Simulation summary

Task: estimate the r²SCAN result for the (100) facet of Th2Hf3 intermetallic (space group #57).
Answer: surface energy per unit area 1.13 J/m^2

Task: estimate the r2SCAN+U+rVV10 result for the (312) facet of beta-WSnO4.
Answer: surface energy per unit area 0.45 J/m^2